Computed values

[r2SCAN+rVV10] epsilon-InSe (P-6m2, #187): average phonon frequency of the In atoms = 119 cm^-1, average phonon frequency of the Se atoms = 144 cm^-1